Simulation summary

We ran HSE06 on r2SCAN geometries on an In atom (neighbours O at 2.11, 2.12, 2.12, 2.17 and 2.21 Å; nearest metal Zn at 3.13 Å; 4.8 Å from the defect) at an O vacancy (charge +1; the missing O was bonded to 1 In, 1 Ga and 2 Zn; nearest metals Ga at 1.9 Å, In at 2.2 Å, Zn at 2.4 Å, Zn at 2.6 Å and Ga at 3.4 Å) in a-InGaZnO4 (cooling rate 270 K/ps) (remark: a learned potential made the glass; this form is never the stable one in HSE06) and found that its s-orbital spin population in the atom's PAW sphere is 0.002 electrons, its p component of the local spin magnetization in the PAW sphere is 0.001 electrons and its d-projected spin population within the atomic PAW sphere is 0.001 electrons.